cubic gallium arsenide, arsenic-site tellurium, charge +1, atom: As with 4 Ga at 2.43 to 2.46 Å, 4.1 Å from the defect; HSE06 ΔSCF on r2SCAN geometries (remark: such values missed their lab check; one k-point can split like atoms by about 0.3 eV); As 3d XPS chemical shift relative to the defect-free host: 0.28 eV
As-terminated In₀.₅Ga₀.₅As(001) capped with Al₂O₃, As atom (bonded to 1 Ga at 2.45 Å, 1 Al at 2.59 Å and 1 In at 2.67 Å; 2.3 Å from the defect's centre; 0.8 Å into the In0.5Ga0.5As from the interface) at an As dangling bond (backed by one Al, one Ga and one In) with added OH (charge -2; 0.1 Å into the In0.5Ga0.5As from the interface) in a stack; r2SCAN ΔSCF on HSE06 geometries (remark: atoms' shifts narrowly missed their lab check; one small model of the interface; the alloy is an ordered stand-in; the passivant doesn't stay bonded at the defect; the defect has rebonded away from its first site); As 3d XPS chemical shift relative to the average binding energy inside defect-free In₀.₅Ga₀.₅As: -0.82 eV